AM05 run on GeSi5C2 [Pmm2], +3.6% uniaxial strain along [100] finished: electronic density of states near the Fermi level (within about 0.2 eV) = 0.157 states/eV per atom, total energy per atom referenced to zero strain = 3.882 meV atom⁻¹, uniaxial normal stress (compression negative) = 3.641 GPa
PBEsol+DMFT run on NiFe5 [P2/m] finished: calculated VBM–CBM gap = 0.00 eV
PET-OMAD-S (machine-learned potential) run on BaCdO2 [R-3m] finished: stiffness matrix element C44 = 35.99 GPa, ν_H = 0.398, isotropic aggregate V_P = 4.124 km/s, isotropic aggregate V_S = 1.696 km/s, Debye temperature from elastic constants = 225.4 K
r2SCAN+D3(BJ)-ATM run on TaAu5 [C2/m], -1.5% biaxial strain in the (001) plane finished: cell volume per atom = 17.4 A^3/atom
r2SCAN meta-GGA run on Ga3BAs2Sb2 [Pmm2] finished: enthalpy of formation = -0.07 eV/atom
DFT-LDA run on IrRh2Zn [I-4m2] finished: cell volume per atom = 13.3 A^3/atom
HSE06 hybrid DFT run on Ni6HfAl [P-6m2] finished: bulk modulus = 191 GPa
HISS run on Mn2FeCoAl8 [I4/mmm] finished: calculated VBM–CBM gap = 0.00 eV
HSE06 hybrid DFT run on Mo3TiC2Sn2 [P3m1] finished: calculated VBM–CBM gap = 0.00 eV
r2SCAN+rVV10 run on TiWS2Te2 [P-6m2] finished: cell volume per atom = 22.3 A^3/atom
HSE06 hybrid DFT run on AgSeO3 [P21/m] finished: minimum optical phonon frequency ω_min at the Γ point (imaginary modes negative) = -85.37 cm-1
DFT (PBEsol) run on aluminum tetraoxycarbide [Cmc21], +2.25% uniaxial strain along [001] finished: calculated direct band gap = 3.815 eV
HSE06 hybrid DFT run on Cd3As2O8 [P-1] finished: minimum optical phonon frequency ω_min at the Γ point (imaginary modes negative) = -46.61 cm-1
DFT-LDA run on TaNbBi2 [Pmm2], +2% biaxial strain in the (010) plane, other dimensions held finished: calculated VBM–CBM gap = 0.00 eV
PET-OMat-S (machine-learned potential) run on HfGe2SiO8 [I-4m2] finished: bulk modulus = 176 GPa
DFT (PBEsol) run on Ti3W3Si4 [Amm2] finished: bulk modulus = 211 GPa